* β-Si3N4(0001) terminated with 6.0 NH2 and 6.0 NH groups per nm², reaction N-H* + SiH2(NHtBu)2 → N-SiH(NHtBu)2* + H2 (first ligand exchange), simulation cell of area 1.50 nm²: r2SCAN+rVV10 new Si-N bond length in the product 1.73 angstrom